DFT results

Ba3Mg2Bi4 (C2/m)
functional: r²SCAN+rVV10
states at the Fermi level per eV per atom of its element (Ba 5d): 0.11
states at the Fermi level per eV per atom of its element (Bi 6s): 0.008
states at the Fermi level per eV per atom of its element (Bi 6p): 0.19

Na2MgPuCl8 (P2/m)
functional: r²SCAN+rVV10 shifted to the HSE06 gap
refractive index at 589 nm (at 30° from a): 1.85
refractive index at 589 nm (at 33° from c): 1.94
refractive index at 589 nm (along b): 1.95

CaSnBi2 (P4/mmm)
functional: r²SCAN+rVV10
states at Fermi level with spin-orbit coupling: 0.39 per eV per atom

CaMnFeAs2 (I-4m2)
functional: DFT-r2SCAN
field gradient Vzz (Ca): 0.99 ×10²¹ V/m²
field gradient's asymmetry (Ca): 0.88
quadrupole coupling size (Ca): 0.978 MHz
highest NQR line (Ca): 0.192 MHz
field gradient Vzz (Mn): 3.43 ×10²¹ V/m²
field gradient's asymmetry (Mn): 0.32